With r2SCAN, we obtain for the (010) facet of R-Nb2O5 (5.7 Å film) an IP of 6.6 eV. In experiments on Nb2O5 (phase not stated), the ionisation energy is 7.79 eV.

Calculations on the (10-10) facet of CdPb2Se3 (P-3m1) (14.6 Å film) with HSE06 yield an IP of 5.1 eV.

With HISS, we obtain for the (11-20) facet of CsF6FeGa (P312) (5.4 Å film) an IP of 6.4 eV.

With N12, we obtain for the (001) facet of Ca3N3Ta (Cmcm) (10.2 Å film) an IP of 2.8 eV.

With HISS, we obtain for a (11-20)-oriented film of AlHSiSr (about 8 Å thick, with F for the outermost H) an IP of 4.4 eV.

Calculations on the (010) surface of BeZnTe2 (Pna21) (12.4 Å film) with rSCAN yield an IP of 5.6 eV.

With r2SCAN, we obtain for the (100) facet of ordered ZnSe0.4Te0.6 (Imm2) (6.3 Å film) an IP of 5.7 eV.

Calculations on the (11-20) surface of wurtzite AlAs (P63mc) (18.0 Å film) with rSCAN yield an IP of 5.6 eV. In the lab, AlAs (F-43m) shows an ionisation energy of 6 eV.

Calculations on the (11-20) facet of wurtzite CdO (9.1 Å film) with LDA yield an IP of 6.3 eV.

Calculations on a 2D form of ClSbTe (P3m1) (3 layers) with PBEsol+D3(BJ) (remark: doubtful) yield an IP of 6.5 eV.

With PBEsol+D3(BJ), we obtain for a 2D form of NaCN4H3O (Pmma) (1 layer) an IP of 6.5 eV.

Calculations on the (100) facet of AgCl7Rb2 (C2/m) (10.0 Å film) with HSE06 yield an IP of 6.8 eV.